DFT results

## Sc4Mn4Pb3Si (I4mm)
r²SCAN+rVV10 results
electronic density of states near the Fermi level (within about 0.4 eV): 0.526 states/eV per atom
spin polarization around the Fermi energy: -36.30 %
largest local spin magnetic moment μ_spin: 4.000 μB
energy of mixing ΔE_mix (reference states: ScMnPb and ScMnSi, both in space group P4/nmm): 43.90 meV per atom

## CaAg₄Zn₂(101) surface (I4/mmm), slab thickness = 12.5 Å
DFT-HSE06 results
calculated electronic band gap: 0.0 eV